Computed values

DFT-r2SCAN predicts that Cd2SnGeP4 (space group I-4) has a volume of 23.9 Å³/atom.
RPBE gives the (001) surface of ScPd5Se (space group P4/mmm) a ΔE_O (RPBE) of 2.279 eV, an energy of adsorption of OOH (GGA-RPBE) of 4.40 eV and a ΔE_O* − ΔE_OOH* from RPBE of -2.12 eV.
DFT-r2SCAN predicts that cubic double perovskite Ba2ZnReO6 has a G-modulus of 61 GPa and an elastic modulus (E) of 160 GPa.
DFT-r2SCAN gives a (100) slab of cubic Y16Zn7SnS32 (space group P-43m, No. 215) (remark: may be polar) a γ_surf of 0.74 J/m2.
DFT-r2SCAN gives magnesium in an interstitial position in trigonal SrGe4O9 (space group P321, No. 150) (remark: with the framework broken) a single-atom magnesium binding energy in the host of 1.38 eV.
DFT-r2SCAN predicts that a (11-20) slab of hexagonal NdCo4Ga (space group P6/mmm, No. 191) has a γ_surf of 1.60 J/m2.
DFT-r2SCAN predicts that trigonal Li2Mg6Cu (space group P-3m1, No. 164) has an elongation of the equilibrium crystal shape of 1.04, a flatness of the Wulff construction of 1, a Wulff area fraction of the main facet family of 29 %, an area-weighted mean surface energy from the Wulff construction of 0.77 J/m2, a 5 nm particle formation energy of 0.080 eV per atom and a sphericity of the Wulff shape of 0.95.
DFT-r2SCAN predicts that triclinic CoGa7Si8O28 (space group P1, No. 1) has a formation enthalpy of -2.51 eV per atom.
the study of doping limits (r²SCAN+rVV10, against HSE06's band edges) gives SrSc2Te4 (space group Pnma) an n-type doping limit below the CBM of -0.24 eV and a p-type Fermi-level pinning energy above the valence-band maximum of -0.70 eV.
r²SCAN+rVV10 predicts that orthorhombic ScRhSi2 (space group Pnma, No. 62) has a magnetic moment of 0.00 μ_B/atom.
DFT-r2SCAN gives a neutral carbon-site vacancy in trigonal ZrTi2C3 (space group P-3m1, No. 164) (C-rich) a formation enthalpy of 0.62 eV.
DFT-r2SCAN gives tetragonal Fe5Ni7 (space group P4/mmm, No. 123) an average vacancy-set energy of 1.74 eV.